Task: estimate the r²SCAN+rVV10 result for the Mg-Pt-Bi compound Mg₁₀PtBi₄ in I4/m.
Answer: average electron effective mass 0.13 mₑ